1. NaLi6BiO6 (space group R-3m, #166): MACE-MPA-0 (machine-learned potential) C44 33.73 GPa, VRH Poisson's ratio 0.345, polycrystalline longitudinal sound velocity 5.655 km/s, isotropic aggregate VS 2.749 km/s, θD from elastic constants 412.7 K
2. BiSb3Se3Te3, 2D form: HSE06@PBE (remark: doubtful) ionization potential (IP) 5.7 eV
3. zinc-blende SiGe (space group F-43m): AM05 (remark: doubtful: it includes the strain energy of another functional's geometry) relative energy E_rel (reference: Cm structure) 4.26 meV/atom
4. NaAs (space group P4/mmm, #123): DFT (PBE) (remark: without LO-TO splitting) highest optical phonon frequency at Γ 209 cm⁻¹